Computed values

Calculations on a surface Co atom (bonded to 7 Si, and to Ta of the adsorbate; 0.2 Å below the adsorbate-free surface's top heavy atom) beside reacted Ta(NMe2)5 (split into C8H24N4Ta (on Co and Si) and C2H6N (on Si)) on bare CoSi2(111), ending in a Si-Co-Si trilayer (coverage 0.91 per nm²) with r2SCAN ΔSCF on r2SCAN+rVV10 geometries (remark: its lab check passed, but had no case like this; its calibration, in a metal, may not carry over; other products may be lower) yield a Co 2p3/2 binding energy (referenced to the Fermi level, calibrated to one measured line) of 778.53 eV.